Simulation summary

We ran mBEEF on RhNiCu2 (Fm-3m) and found that its net magnetic moment μ is 0.33 Bohr magnetons per atom.

We ran PBEsol on RbCrS$_{2}$ (R3m, #160) ((10$\bar{1}$0) biaxial strain, ε = +1%) and found that its net magnetic moment μ is 0.75 Bohr magnetons per atom.

When CaF2-type chromium dioxide is calculated with LDA+U, the net magnetic moment μ is 0.67 Bohr magnetons per atom. In experiments on CrO2 (rutile, P42/mnm), the saturation moment per atom is 0.67 μB (magnetization).

When defect chalcopyrite manganese thiogallate is calculated with rVV10+U, the net magnetic moment μ is 0.71 Bohr magnetons per atom.

When Fr$_{2}$MoAgI$_{6}$ (Fm$\bar{3}$m, #225) is calculated with B1WC, the net magnetic moment μ is 0.30 Bohr magnetons per atom.

We ran PBEsol on CaNi4O8 (R-3m) and found that its net magnetic moment μ is 0.14 Bohr magnetons per atom.

When RuRh$_{2}$In (Fm$\bar{3}$m, #225) is calculated with BLYP, the net magnetic moment μ is 0.72 Bohr magnetons per atom.

We ran LDA on RhCu$_{2}$ (Fd$\bar{3}$m, #227) (remark: doubtful: the run may have ended in a false, metastable or unconverged electronic or spin state) and found that its net magnetic moment μ is 0.00 Bohr magnetons per atom.

We ran PBEsol on karelianite (vanadium(III) oxide) ((10$\bar{1}$0) biaxial strain, ε = -3.6%) and found that its net magnetic moment μ is 0.42 Bohr magnetons per atom.

When K$_{2}$FeGeTe$_{4}$ (I$\bar{4}$2m, #121) (uniaxially strained by +1% along [001], zero transverse strain) is calculated with mTASK, the net magnetic moment μ is 0.50 Bohr magnetons per atom.

When Cu$_{2}$MnSnTeSe$_{3}$ (Cm, #8) is calculated with PBEsol, the net magnetic moment μ is 0.58 Bohr magnetons per atom.

We ran AM05 on chromium(III) selenide (R$\bar{3}$c, #167) and found that its net magnetic moment μ is 1.20 Bohr magnetons per atom.

When Sc$_{2}$MnAuC (P4/mmm, #123) is calculated with PBEsol (remark: not the ground state; doubtful: the cells may be in different spin or electronic states, so their differences needn't come from the stated change), the net magnetic moment μ is 0.31 Bohr magnetons per atom.

When AcCuTeO$_{6}$ (P312, #149) (sheared by +3.6% between the [11$\bar{2}$0] and [0001] axes) is calculated with PBEsol, the net magnetic moment μ is 0.22 Bohr magnetons per atom.

We ran r²SCAN+rVV10 on alpha-Sr$_{2}$VO$_{4}$ and found that its net magnetic moment μ is 0.14 Bohr magnetons per atom.

When Au$_{2}$MnGeS$_{4}$ (I$\bar{4}$, #82) (constrained to the Ag$_{2}$MnGeS$_{4}$ lattice) is calculated with HISS, the net magnetic moment μ is 0.00 Bohr magnetons per atom.

When ZnFeSb (P4/nmm, #129) (constrained to the CuFeSb lattice) is calculated with r²SCAN+rVV10, the net magnetic moment μ is 0.92 Bohr magnetons per atom.

We ran HSE06 on VF3 (Pm-3m) and found that its net magnetic moment μ is 0.50 Bohr magnetons per atom.

We ran PBEsol+SOC on Eu2PdCuP2 (P-6m2) (on the lattice of Ca2PdCuP2) and found that its net magnetic moment μ is 2.24 Bohr magnetons per atom.

When Li$_{2}$CrO$_{2}$ (P$\bar{3}$m1, #164) is calculated with r²SCAN+rVV10 (remark: not the ground state), the net magnetic moment μ is 0.59 Bohr magnetons per atom.

We ran r2SCAN on RuNiMgGa (F$\bar{4}$3m, #216) (constrained to the RuNiZnGa lattice) and found that its net magnetic moment μ is 0.00 Bohr magnetons per atom.

When Ag$_{4}$Ni (C2/m, #12) is calculated with r2SCAN (remark: doubtful), the net magnetic moment μ is 0.10 Bohr magnetons per atom.

We ran r²SCAN+rVV10 on PtNi$_{3}$O$_{6}$ (R3, #146) and found that its net magnetic moment μ is 0.00 Bohr magnetons per atom.

When MnIr$_{2}$Ga (P4/mmm, #123) is calculated with PBEsol, the net magnetic moment μ is 1.00 Bohr magnetons per atom.

When Sr$_{3}$Fe$_{2}$O$_{5}$ (Immm, #71) (at 6 GPa) is calculated with vdW-DF-C09, the net magnetic moment μ is 0.58 Bohr magnetons per atom.

We ran r²SCAN+D3(BJ) on VZrS$_{3}$Te (P3m1, #156) and found that its net magnetic moment μ is 0.20 Bohr magnetons per atom.

We ran PBEsol on AgMnInS3 (P1) and found that its net magnetic moment μ is 0.00 Bohr magnetons per atom.

When TlFeB$_{2}$O$_{6}$ (R$\bar{3}$, #148) is calculated with PBEsol (remark: not the ground state), the net magnetic moment μ is 0.50 Bohr magnetons per atom.

When Fe6Co4NiPt (C2/m) is calculated with LDA, the net magnetic moment μ is 1.92 Bohr magnetons per atom.

We ran HSE06 on SrMo2O4 (I41/amd) and found that its net magnetic moment μ is 0.00 Bohr magnetons per atom.

When SrVF$_{6}$ (R$\bar{3}$m, #166) (constrained to the BaVF$_{6}$ lattice) is calculated with r²SCAN-L, the net magnetic moment μ is 0.12 Bohr magnetons per atom.

When NdNiSi3 (I4mm) is calculated with HSE06, the net magnetic moment μ is 0.67 Bohr magnetons per atom.